DFT results

V₂FeH₂ (I4/mmm)
functional: r²SCAN
energy relative to competing phases: 69 meV/atom